Crystal; System; Method; Remark; Result
clean (100) surface of TiN; "reaction [C8H17S]* + Ru(EtCp)2 → EtCp* + [C8H17S]Ru(EtCp) (Ru(EtCp)2 = bis(ethylcyclopentadienyl)ruthenium) at a full inhibitor layer of 1-octanethiol (bound by OctSH → C8H17S* + ½ H2; 5.6 per nm²), less one molecule per cell,, surface cell area 1.78 nm²"; optB88-vdW//r2SCAN+rVV10; "not checked against measurements; from a constrained structure, not a true saddle; the reference layer relaxed to a lower form"; "ΔE‡ relative to the separated reactants 7.35 eV; reaction barrier from the adsorbed state 8.14 eV"
clean (110) surface of tungsten; "SiH3(NSi2H6) adsorbed on a full inhibitor layer of butanethiol (bound by BuSH → C4H9S* + ½ H2; 6.1 per nm²), less one molecule per cell,, surface cell area 1.48 nm²"; r2SCAN+rVV10; "not checked against measurements; the reference layer relaxed to a lower form"; molecular adsorption energy (negative if bound) -0.40 eV
amorphous HfO2 with 6.7 OH per nm²; "reaction C5H7O2* + H2O → Hacac + OH* at a full inhibitor layer of acetylacetone (enol) (bound by Hacac + OH* → C5H7O2* + H2O; 3.3 per nm²), 1.19 nm² cell, gas at 10 Pa"; transition-state theory on rev-vdW-DF2//r2SCAN+rVV10; "r2SCAN+rVV10 missed its lab check on layers' densities and losses; a lower path may exist; one patch of a glass that a learned potential made; the saddle may be that of another motion"; "activation energy of the reaction from the adsorbed state, from the local Arrhenius slope at 250 °C 1.94 eV; log10 of the rate constant from the adsorbed state in s⁻¹ at 250 °C -6.2; log10 of the back-reaction rate constant in s⁻¹ at 250 °C 12.0; log10 of the reactive sticking probability at 250 °C -15.6"
a-Al2O3 with a surface OH coverage of 7.2 per nm²; "reaction O-[C4H12NSi]* + MoO2(acac)2 → O-MoO(acac)2(O[C4H12NSi])* (MoO2(acac)2 = bis(acetylacetonato)dioxomolybdenum) at a full inhibitor layer of bis(dimethylamino)dimethylsilane (bound by SiMe2(NMe2)2 + H* → SiC4H12N* + C2H7N; 1.8 per nm²), less one molecule per cell,, surface cell area 1.11 nm²"; rev-vdW-DF2//r2SCAN+rVV10; "not checked against measurements; one patch of a glass that a learned potential made; the slab has a lower form"; adsorbed-product state energy with respect to the isolated reactants -0.83 eV
clean (0001) surface of ruthenium; "reaction HfCp2Me2 → C12H15Hf* + H* (by C-H scission; HfCp2Me2 = bis(cyclopentadienyl)dimethylhafnium) at a full inhibitor layer of acetylacetone (enol) (bound by Hacac → C5H7O2* + ½ H2; 2.5 per nm²), less one molecule per cell,, 1.57 nm² slab cell, gas phase at 10 Pa"; transition-state theory on optB88-vdW//r2SCAN+rVV10; "not checked against measurements; with estimated vibrations"; "activation energy of the reaction from the adsorbed state, from the local Arrhenius slope at 250 °C 1.00 eV; log10 of the rate constant from the adsorbed state in s⁻¹ at 250 °C 3.5; log10 of the back-reaction rate constant in s⁻¹ at 250 °C 5.5; log10 of the reactive sticking probability at 250 °C -4.1"
bare (001) face of TiSi2 in the C54 structure (Strukturbericht notation); "reaction Ru(C6H6)(chd) → C12H13Ru* + H* (by C-H scission; Ru(C6H6)(chd) = (benzene)(1,3-cyclohexadiene)ruthenium), 1.57 nm² slab cell, gas phase at 10 Pa"; transition-state theory on r2SCAN+rVV10; "this method missed its lab check on sticking probabilities; a higher saddle may lie on the way; the slab has a lower form"; "log10 of the back-reaction rate constant in s⁻¹ at 250 °C 9.3; log10 of the reactive sticking probability at 250 °C 0.0"
a-SiO2 with a surface OH coverage of 4.1 per nm²; bis(N,N'-diisopropylacetamidinato)cobalt adsorbed, surface cell area 1.45 nm²; r2SCAN+rVV10; "not checked against measurements; one patch of a glass that a learned potential made; the slab has a lower form"; molecular adsorption energy (negative if bound) -1.51 eV
uncovered cubic TaN(100) in a distorted form; reaction Ru(EtCp)(NC4H4) → Ru(NC4H4)* + EtCp* (Ru(EtCp)(NC4H4) = (ethylcyclopentadienyl)(pyrrolyl)ruthenium), surface cell area 1.54 nm²; RPBE//r2SCAN+rVV10; "r2SCAN+rVV10 missed its lab check on barriers; a higher saddle may lie on the way; a structure isn't fully relaxed; crowded by its periodic images; its electronic state is in doubt; the ideal slab's distortion is peculiar to this cell"; ΔE‡ relative to the separated reactants 0.98 eV
hydroxylated wurtzite ZnO(0001), with 5.6 bridging OH per nm²; "reaction O-H* + Ru(EtCp)2 → O-Ru(EtCp)* + EtCpH (Ru(EtCp)2 = bis(ethylcyclopentadienyl)ruthenium) at a full inhibitor layer of butanethiol (bound by BuSH + OH* → C4H9S* + H2O; 5.5 per nm²), less one molecule per cell,, 1.44 nm² cell"; optB88-vdW//r2SCAN+rVV10; "not checked against measurements; from a constrained structure, not a true saddle; the polar slab has an unscreened field"; "ΔE‡ relative to the separated reactants 3.93 eV; reaction barrier from the adsorbed state 4.70 eV; shift of the transition-state energy by the inhibitor, inhibited less uninhibited surface, each at its best site 3.33 eV"
dimerized (100) face of Si0.5Ge0.5 (2×1 reconstruction, every dimer atom singly H-terminated); reaction Ge-H* + MoF6 → Ge-F* + MoHF5, surface cell area 1.22 nm²; HSE06-D3(BJ)//r2SCAN+rVV10; "not checked against measurements; one random arrangement of the alloy"; "adsorbed-product state energy with respect to the isolated reactants 0.01 eV; overall energy change of reaction from isolated reactants to isolated products 0.74 eV; product desorption energy 0.73 eV"
clean (110) surface of molybdenum; "(cyclopentadienyl)indium adsorbed on a full inhibitor layer of (dimethylamino)trimethylsilane (bound by SiMe3(NMe2) → SiC5H14N* + ½ H2; 2.0 per nm²), less one molecule per cell,, surface cell area 1.54 nm²"; transition-state theory on optB88-vdW//r2SCAN+rVV10; "not checked against measurements; with estimated vibrations"; "molecular desorption activation energy from the local Arrhenius slope at 250 °C 2.05 eV; log10[k_des,mol (s⁻¹)] at 150 °C -6.9; log10[k_des,mol (s⁻¹)] at 250 °C -2.2; log10[k_des,mol (s⁻¹)] at 350 °C 0.9"
clean (111) surface of copper; "reaction Ru(C6H6)(chd) → C12H13Ru* + H* (by C-H scission; Ru(C6H6)(chd) = (benzene)(1,3-cyclohexadiene)ruthenium) at a full inhibitor layer of aniline (bound by aniline → C6H6N* + ½ H2; 5.4 per nm²), less one molecule per cell,, surface cell area 1.48 nm²"; optB88-vdW//r2SCAN+rVV10; "not checked against measurements; a higher saddle may lie on the way; an unconfirmed saddle"; "ΔE‡ relative to the separated reactants 2.77 eV; reaction barrier from the adsorbed state 3.60 eV; shift of the transition-state energy by the inhibitor, inhibited less uninhibited surface, each at its best site 2.54 eV"
a-Si3N4 slab terminated by NH2 (4.3 nm⁻²) and NH (4.3 nm⁻²); "HfCl4 adsorbed on a full inhibitor layer of pinacolborane (bound by HBpin + H* → BC6H12O2* + H2; 1.7 per nm²), less one molecule per cell,, 1.16 nm² slab cell, gas phase at 10 Pa"; transition-state theory on ωB97M-V//r2SCAN+rVV10; "not checked against measurements; one patch of a glass that a learned potential made; the slab has a lower form; with estimated vibrations"; log10 of the equilibrium fractional coverage by the intact molecule at 250 °C, ignoring reactions 0.0
wurtzite-type CoO(0001) surface with a bridging OH coverage of 5.7 nm⁻² (model of the native oxide of Co); "reaction HfCl4 → HfCl3* + Cl* at a full inhibitor layer of butylphosphonic acid (bound by BuPO3H2 → PC4H10O3* + H*; 2.8 per nm²), less one molecule per cell,, surface cell area 1.40 nm²"; HSE06-D3(BJ)//r2SCAN+rVV10; "not checked against measurements; in the adsorbed product the ligand only bridges to the surface"; adsorbed-product state energy with respect to the isolated reactants -2.92 eV